When the Al–Si complex (AlY–SiY) in cubic Y₂O₃ (charge +1, on the Y site with 6 O at 2.28 Å and the Y site with 6 O at 2.25 to 2.33 Å, atom: Si with 4 O at 1.66 to 1.69 Å, part of the defect) is calculated with r2SCAN ΔSCF (remark: such values missed their lab check; the frozen core may make Si's shifts 10 to 20% too large), the ΔEB(Si 2p) relative to Si_Y (q = +1) is -0.18 eV, the initial-state component of the Si 2p XPS chemical shift, referenced to silicon substituting for yttrium in the +1 charge state is -0.20 eV and the Si 2p XPS shift due to final-state effects (referenced to silicon substituting for yttrium in the +1 charge state) is 0.02 eV. We ran r2SCAN ΔSCF on Si on Hf's site next to Y on Hf's site in HfSiO4 (I41/amd) (charge -1, atom: Si with 5 O at 1.72 to 1.98 Å and 1 Si at 2.59 Å, part of the defect) (remark: such values missed their lab check; the frozen core may make Si's shifts 10 to 20% too large) and found that its binding-energy shift of the Si 2p photoemission peak from its position in the defect-free material is 2.16 eV, its initial-state term of ΔEB(Si 2p) (defective minus perfect crystal) is 2.52 eV and its core-hole screening component of the silicon 2p XPS chemical shift vs. the defect-free crystal is -0.36 eV. When a Si atom (bonded to 3 C at 1.99 to 2.00 Å; 0.0 Å from the defect's centre; at the interface) at a Si dangling bond (backed by three C) (charge -1; at the interface) in a stack of SiO2 on 4H-SiC(1-100) is calculated with r2SCAN ΔSCF on HSE06 geometries (remark: atoms' shifts narrowly missed their lab check; one small model of the interface; the frozen core made Si's shifts 12% too large in test molecules), the defect-induced shift in the Si 2p binding energy of the same atom is -2.14 eV. We ran PBEsol ΔSCF on HSE06 geometries on a Si atom (bonded to 4 Si at 2.33 to 2.35 Å; 2.6 Å from the defect's centre; 6.4 Å into the Si from the other interface) at interstitial H (charge -1; 8.9 Å into the Si from the interface) in a stack of SiO2 on Si(001) (remark: atoms' shifts narrowly missed their lab check; one small model of the interface; the frozen core made Si's shifts 12% too large in test molecules) and found that its Si 2p CLS vs. the average BE inside defect-free Si is -0.50 eV, its initial-state contribution to the Si 2p core-level shift relative to the mean line position inside the defect-free Si is -0.48 eV and its total minus initial-state Si 2p binding energy shift, both relative to the interior average of the defect-free Si is -0.02 eV. We ran r2SCAN ΔSCF on HSE06 geometries on a Si atom (bonded to 3 O at 1.62 Å and 1 N at 1.67 Å; bonded to the added N; 3.2 Å into the amorphous SiO2 from the interface) at an O vacancy with added N (charge -1; 1.7 Å into the amorphous SiO2 from the interface) in a stack of a-SiO₂/a-InGaZnO₄ stack (model 2) (remark: atoms' shifts narrowly missed their lab check; one small model of the interface; the frozen core made Si's shifts 12% too large in test molecules) and found that its Si 2p binding energy shift relative to the average inside the defect-free amorphous SiO₂ is -1.36 eV. When a Si atom (bonded to 2 N at 1.84 to 1.85 Å and 2 Si at 2.35 to 2.54 Å; 1.5 Å from the defect's centre; 1.4 Å into the amorphous Si4O5N2 from the interface) at an N vacancy (charge +1; 1.6 Å into the amorphous Si4O5N2 from the interface) in a stack of Si₄O₅N₂ film on the Si(001) substrate is calculated with PBEsol ΔSCF on HSE06 geometries (remark: atoms' shifts narrowly missed their lab check; one small model of the interface; the frozen core made Si's shifts 12% too large in test molecules), the defect-induced shift in the Si 2p binding energy of the same atom is -0.01 eV, the initial-state contribution to the Si 2p core-level shift relative to the same atom without the defect is 0.37 eV and the ΔEB^final(Si 2p), screening term only, vs. the same atom without the defect is -0.38 eV. We ran r2SCAN ΔSCF on HSE06 geometries on a Si atom (bonded to 1 O at 1.68 Å, 1 Ge at 2.40 Å and 1 Si at 2.41 Å; 1.4 Å from the defect's centre; 0.6 Å into the Si0.5Ge0.5 from the interface) at an O vacancy (charge 0; 0.2 Å into the Si0.5Ge0.5 from the interface) in a stack of Si₀.₅Ge₀.₅(001)/SiO₂ heterostructure with the Si₀.₅Ge₀.₅ epitaxially strained to Si (remark: atoms' shifts narrowly missed their lab check; one small model of the interface; the alloy is an ordered stand-in; the frozen core made Si's shifts 12% too large in test molecules) and found that its defect-induced shift in the Si 2p binding energy of the same atom is -0.73 eV. We ran HSE06 ΔSCF on a Si atom (bonded to 3 N at 1.76 to 1.78 Å; 1.8 Å from the defect's centre; 6.5 Å into the amorphous Si3N4 from the interface) at an N vacancy (charge -3; 6.2 Å into the amorphous Si3N4 from the interface) in a stack of SiO₂/Si₃N₄ (remark: atoms' shifts narrowly missed their lab check; one small model of the interface; not converged with the cell's size; the frozen core made Si's shifts 12% too large in test molecules) and found that its defect-induced shift in the Si 2p binding energy of the same atom is -3.15 eV. We ran r2SCAN ΔSCF on HSE06 geometries on a Si atom (bonded to 3 Si at 2.39 to 2.44 Å; 0.0 Å from the defect's centre; 0.2 Å into the Si from the Si/SiO2 interface at the channel's upper face) at a Si dangling bond (backed by three Si) (charge -1; 0.2 Å into the Si from the Si/SiO2 interface at the channel's upper face) in a stack of Hf₀.₅Zr₀.₅O₂ on SiO₂/Si(001) (remark: atoms' shifts narrowly missed their lab check; one small model of the interface; the frozen core made Si's shifts 12% too large in test molecules) and found that its Si 2p CLS vs. the average BE inside defect-free Si is -1.22 eV. When a Si atom (bonded to 4 O at 1.56 to 1.87 Å; 1.6 Å from the defect's centre; 4.6 Å into the amorphous SiO2 from the interface) at an O vacancy (charge +2; 5.7 Å into the amorphous SiO2 from the interface) in a stack of o-phase Hf₀.₅Zr₀.₅O₂(100) on an amorphous SiO₂ layer is calculated with HSE06 ΔSCF (remark: atoms' shifts narrowly missed their lab check; one small model of the interface; the alloy is an ordered stand-in; includes a wider rearrangement of the stack; the frozen core made Si's shifts 12% too large in test molecules), the Si 2p binding energy shift relative to the average inside the defect-free amorphous SiO₂ is 1.74 eV. When the As–Si complex (AsGa–SiGa) in GaAs (charge +1, atom: Si with 4 As at 2.32 to 2.40 Å, part of the defect) is calculated with PBEsol ΔSCF on r2SCAN geometries (remark: such values missed their lab check; one k-point can split like atoms by about 0.3 eV; the frozen core may make Si's shifts 10 to 20% too large; less sure, as charge may have moved towards the hole), the ΔEB(Si 2p) relative to Si_Ga (q = +1) is -0.18 eV. When a Si atom (bonded to 4 O at 1.57 to 1.67 Å; 3.0 Å from the defect's centre; 4.5 Å into the amorphous SiO2 from the electrode's outer plane) at Mg on Si's site (3.2 Å into the amorphous SiO2 from the electrode's outer plane) in a stack of Mo(110)/a-SiO₂/Mo(110) (+1.8 O/nm²) is calculated with r2SCAN ΔSCF (remark: atoms' shifts narrowly missed their lab check; one small model of the interface; the stack has a lower, rebuilt form; includes a wider rearrangement of the stack; the shift's zero is unsure by a few tenths of an eV; the frozen core made Si's shifts 12% too large in test molecules), the EB(Si 2p) − ⟨EB⟩(Si 2p in defect-free amorphous SiO₂, 3–5.5 Å from the metal) is -0.54 eV. We ran HSE06 ΔSCF on r2SCAN geometries on the Cl–Ga complex (ClC–GaSi) in 4H-SiC (4H polytype, charge 0, on the Si site with 4 C at 1.89 to 1.90 Å and the C site with 4 Si at 1.88 to 1.90 Å, atom: Si with 3 C at 1.85 Å and 3 Si at 2.48 to 2.50 Å, 2.6 Å from the defect) (remark: such values missed their lab check; the frozen core may make Si's shifts 10 to 20% too large) and found that its Si 2p BE shift referenced to the same crystallographic site in the pristine host is -1.22 eV and its Si 2p binding energy minus its site-averaged value in the defect-free lattice is -1.24 eV.